First-principles data

| compound | space group | system | functional | WF [eV] |
|---|---|---|---|---|
| Ag2Al | P4/nmm | (100) surface, 10.0 Å film | DFT-HSE06 | 4.13 |
| C2 Sb1 Sc4 Te1 | No. 187 | (11-20) surface plane, 3.4 Å slab | r2SCAN+SOC | 3.16 |
| Zr2Pd2AlSb | I-42d | (110) surface, 11.0 Å film | DFT-PBEsol | 3.93 |
| VB | Pnma | (001) surface, 8.5 Å film | DFT-PBEsol | 4.38 |